r2SCAN+rVV10 gives wurtzite GaN with Zn on 16.7% of the cation sites and Ti on 16.7% of the cation sites ((0001) film at -2% biaxial strain, one quasi-random Ga32Zn8Ti8N48 cell, uniform polarization reversal through the layered hexagonal structure) (remark: not checked against measurements) a switching barrier of 519.3 meV per formula unit, an energy of the reversed state relative to the start, with the dopants left in place of 0.1 meV per formula unit and a spontaneous polarization (half the charge switched along c) of 138.7 μC/cm².
r2SCAN+rVV10//rev-vdW-DF2 gives solid Ba(C5Me5)2(C4H13N3) (C4H13N3 has SMILES NCCNCCN) (molecular solid, space group C2/c, 4 f.u. per primitive cell, ordered approximation to the disordered crystal) (remark: the same calculation in rev-vdW-DF2 missed its lab check on differences between like compounds; melting and decomposition are ignored; a very soft mode may overstate the entropy and pressure) a log10 of the vapor pressure in Pa (25 °C) of -13.5, a log10 of the vapor pressure in Pa (225 °C) of -0.9, a log10 of the vapor pressure in Pa (275 °C) of 0.8, a log10 of the vapor pressure in Pa (325 °C) of 2.2 and a sublimation temperature at a vapor pressure of 1 Torr of 595 K.
HSE06 predicts that a Si dangling bond (backed by three Si) near the interface of HfO2 on Si(001) (0.6 Å into the Si from interface 1, the upper (001) face of Si against HfO2, total charge 0, reaction: Si-F + H2O → Si-OH + HF) (remark: one path at one site in one model; the bonds that change differ from those named; an end point may not be fully relaxed; the path dips below its end; not checked against measurements) has an energy of the final state relative to the neutral passivated site alone and H2O in the gas of 0.51 eV.
r²SCAN gives an O atom (bonded to 3 In; 2.56 Å from the defect) at an O vacancy with one H 4.3 Å away (charge -1; as H on metal; the missing O was bonded to 2 In and 1 Ga; the metals nearest to the vacant site are In at 1.8 Å, In at 2.0 Å, In at 2.2 Å, In at 2.3 Å and In at 3.8 Å) in a-InGaO (In:Ga = 2:1) (remark: such values missed their lab check; a learned potential made the glass; it may ionize in a larger cell; metals trap two of the electrons, and in HSE06 such forms are almost never as stable as charge +1) a quadrupole coupling C_Q of ¹⁷O of -2.99 MHz and a field-gradient asymmetry η of 0.83.
HSE06 on r2SCAN geometries gives a primary knock-on aluminum atom in aluminium arsenide (AlAs) (space group F-43m) (primary knock-on atom with 4 bonds to As, initial kinetic energy 17.2 eV, directed along [1 1 0.17], 28° from head-on with a bonded neighbor, aimed 0.5 Å wide of the Al atom 4.0 Å ahead, one 144-atom simulation at 0 K) (remark: not checked against measurements) an energy stored in the relaxed damage of 5.48 eV.
binary-encounter-Bethe (BEB) theory on Hartree-Fock orbitals with an ωB97M-V threshold predicts that gaseous MgH(NiPr2) (name: (diisopropylamido)hydridomagnesium) (remark: not checked against measurements) has an electron energy at the peak of the ionization cross section of 72 eV.
G0W0@ωB97X-D3(BJ)//ωB97X-D3(BJ) predicts that gaseous TiCl2(NEt2) (name: dichloro(diethylamido)titanium) (remark: not checked against measurements) has a binding energy of occupied level 19 (counted from the highest, with levels of like energy grouped) of 24.0 eV, a binding energy of occupied level 20 (counted from the highest, with levels of like energy grouped) of 24.8 eV and a binding energy of occupied level 21 (counted from the highest, with levels of like energy grouped) of 27.9 eV.
ωB97M-V//ωB97X-D3(BJ) gives the gas-phase dissociation CoCp(NMe3)⁺ → Co(NMe3)⁺ + Cp (remark: not checked against measurements) a dissociation energy at 0 K of 3.58 eV.